DFT results

zinc-blende ZnS, at 3 GPa by PBEsol → average electron effective mass 0.18 m0 [measured: ZnS (zincblende, F-43m) at ambient pressure: electron mass 0.34 m_e (average mass at zone centre)]
ordered Ga0.5Al0.5N in R3m, rhombohedral by PBEsol → average electron effective mass 0.22 m0
HgZn2SSe2 in I-4m2 by PBE+D4 → average electron effective mass 0.05 m0
AgNCO in R3m, rhombohedral by r²SCAN → average electron effective mass 0.65 m0
GeC in R-3m, rhombohedral by GFN1-xTB (tight binding) → average electron effective mass 0.15 m0
CsBrF6 in R-3, rhombohedral by r²SCAN (remark: doubtful) → average electron effective mass 3.15 m0
BeMoO4 in I-4, tetragonal by PBE (remark: doubtful) → average electron effective mass 3.30 m0
rhombohedral Al4C3 by r²SCAN → average electron effective mass 0.35 m0
Ba4SeO3 in Pm-3m, cubic by PBEsol → average electron effective mass 0.45 m0
zinc-blende GaAs in F-43m, at 2 GPa by RPBE → average electron effective mass 0.04 m0 [measured: GaAs (cubic, F-43m) at ambient pressure: electron mass 0.067 m_e (300 K)]
CaF2 in Fm-3m, cubic, +2% biaxial strain in the (111) plane by PBEsol → average electron effective mass 0.54 m0
tetragonal ZrO2, +1% uniaxial strain along [110] by mBJ → average electron effective mass 0.98 m0
ordered LiMg0.75Zn0.25As in P-43m, cubic by PBEsol → average electron effective mass 0.31 m0
B3N2P in I-4m2, tetragonal by PBE → average electron effective mass 0.43 m0
half-Heusler TiNiSn, at 5 GPa by r²SCAN → average electron effective mass 0.75 m0 [measured: TiNiSn (half-Heusler, F-43m): electron mass 1.9 m_e (polycrystal, 1.3e+19 carriers per cm³, 298 K, density-of-states, derived from Seebeck coefficient and carrier density, minor Ti6Sn5 and Sn phases, Seebeck and Hall)]
K2SrC2O6 in R-3m, rhombohedral by LDA → average electron effective mass 0.68 m0